## hexagonal Ti5Sn3 [#193], Au incorporated on the Sn sublattice, 1 in 12
MS1 results
density of states within about 0.4 eV of the Fermi level: 0.821 states/eV per atom

## tetragonal MgHf2In [#123]
r2SCAN results
density of states within about 0.4 eV of the Fermi level: 0.756 states/eV per atom